At the LAK level, B1 magnesia (+0.8% [001] uniaxial strain) shows a reciprocal of the direction-averaged inverse hole effective mass of 0.915 m0, a strain energy of 0.422 meV atom⁻¹ and a uniaxial stress (+ tensile, − compressive) of 2.035 GPa.
At the MACE-MPA-0 (machine-learned potential) level, the ruthenium germanide Ru2Ge3 (space group #139) shows a formation enthalpy of -0.08 eV/atom.
According to PBEsol0, In2AlAs2Sb (space group I-4m2) has a calculated lowest direct bandgap of 1.147 eV.
According to PET-OMAD-S (machine-learned potential), rock-salt zirconium mononitride (space group #225) (+2.4% (001) biaxial strain) has a strain energy of 22.75 meV atom⁻¹ and an average in-plane normal stress (+ tensile, − compressive) of 12.21 GPa.